Calculated properties

[r²SCAN+rVV10] monoclinic PdPtP4 (space group P2_1/c, No. 14), (10-1) surface plane: surface energy γ = 1.93 J/m²
[DFT-r2SCAN] monoclinic Cs3InSb2 (space group C2/m, No. 12), (10-1) surface plane: surface energy γ = 0.12 J/m²
[DFT-r2SCAN] Li2AuAlAs2 (space group Pna21), (310) surface: surface energy γ = 0.55 J/m²
[r²SCAN+rVV10] monoclinic (NO)(B2F7) (space group P2_1, No. 4), (011) surface plane (remark: may be polar): surface energy γ = 0.26 J/m²
[DFT-r2SCAN] orthorhombic BaAg8 (space group Imm2, No. 44), (013) surface plane: surface energy γ = 0.71 J/m²
[r²SCAN+rVV10] BeSi3B21As3 (space group P1), (010) surface: surface energy γ = 2.14 J/m²
[r²SCAN+rVV10] tetragonal CuGaSi2As4 (space group I-4, No. 82), (211) surface plane: surface energy γ = 0.97 J/m²
[r²SCAN+rVV10] tetragonal PbLa2Te4 (space group I-42d, No. 122), (110) surface plane: surface energy γ = 0.59 J/m²
[r²SCAN+U] Cd2NiO4 (space group C2/m), (13-1) surface, no spin (remark: may be polar): surface energy γ = 0.98 J/m²
[DFT-r2SCAN] Ca2WRe2O12 (space group C2/c), (111) surface: surface energy γ = 0.39 J/m²
[r²SCAN+rVV10] tetragonal ordered Hf0.5Ti2.5Te (space group P-4m2, No. 115), (212) surface plane: surface energy γ = 1.48 J/m²
[DFT-r2SCAN] trigonal TaMo2 (space group P-3m1, No. 164), (21-30) surface plane: surface energy γ = 3.16 J/m²
[DFT-r2SCAN] monoclinic LaNdRhIrO6 (space group Cm, No. 8), (201) surface plane (remark: may be polar): surface energy γ = 1.66 J/m²
[DFT-r2SCAN] Ba2HgGe (space group Fm-3m), (110) surface: surface energy γ = 0.53 J/m²
[r²SCAN+rVV10] tetragonal ordered In0.5Ga0.375Al0.125 (space group I4/mmm, No. 139), (301) surface plane: surface energy γ = 0.53 J/m²
[DFT-PBEsol] NbN (space group R-3m), (10-11) surface: surface energy γ = 2.37 J/m²